First-principles data

| Compound | Space group | Case | Functional | γ_surf [J m⁻²] |
|---|---|---|---|---|
| (110)-oriented ThAs2 surface | No. 129 | - | r2SCAN | 0.80 |
| (110)-oriented Sn4Ir4Ra3 surface | No. 217 | - | r2SCAN+rVV10 | 0.94 |
| (001)-oriented Rh2KSb2 surface | No. 139 | - | r2SCAN+rVV10 | 0.42 |
| (100)-oriented Lu3CeN4 surface | No. 221 | - | PBE | 1.00 |
| (10-11)-oriented RhHo2Si3 surface | No. 194 | - | r2SCAN | 1.39 |
| AcPd2Pb | Pmma | (001) surface | r2SCAN+rVV10 | 0.63 |
| (11-20)-oriented TiS surface | No. 187 | - | r2SCAN | 1.78 |
| (120)-oriented PdBa3O surface | No. 62 | - | r2SCAN+rVV10 | 0.55 |
| (10-10)-oriented NiAs-type BiPt surface | - | - | PBE | 0.57 |
| (110)-oriented PtRhY2 surface | No. 225 | - | r2SCAN | 1.18 |
| HoPdGe | Imm2 | (051) surface | r2SCAN | 1.44 |
| (111)-oriented IrLaSr surface | No. 216 | - | PBE | 0.52 |